HISS run on O vacancy plus H close to the interface between orthorhombic-phase Hf0.5Zr0.5O2(100) and amorphous SiO2, 3.0 Å into the orthorhombic Hf0.5Zr0.5O2 from interface 1 (remark: one site in one model; shallow levels aren't counted; the passivant doesn't stay bonded at the defect; a nearby site is lower; a lower state of another sort isn't counted; includes a wider rearrangement of the stack; its depth differs with its charge) finished: preferred charge state with EF at the top of the valence band of orthorhombic Hf0.5Zr0.5O2 = 3 e, stable charge state (EF at CBM of orthorhombic Hf0.5Zr0.5O2) = -1 e